DFT results

HISS run on H6LaNaRu (F-43m), [001], [110] shear strain component = +2.25% finished: calculated bandgap energy = 4.3 eV
HSE12s run on CuMg2Pt (Fm-3m) finished: calculated bandgap energy = 0.0 eV
DFT (LDA) run on CTaTi3 (Pm-3m) finished: calculated bandgap energy = 0.0 eV
DFT-HSE06 run on CeFeGe3 (I4mm), -1% uniaxial strain along [001] finished: calculated bandgap energy = 0.0 eV [experiment: unstrained CeFeGe3 (BaNiSn3 type, I4mm): band gap = 0 eV (a metal, no gap)]
optB88-vdW run on Ta2Nb7 (C2/m), +1% biaxial strain in the (100) plane finished: calculated bandgap energy = 0.0 eV
OFR2 run on HgTi (P4/mmm) finished: calculated bandgap energy = 0.0 eV
DFT-HSE06 run on Pb2MgSSe2 (Imm2) finished: calculated bandgap energy = 1.0 eV
DFT-HSE06 run on cubic pyrochlore Ca2O7Ta2, -3% [111] uniaxial strain finished: calculated bandgap energy = 3.7 eV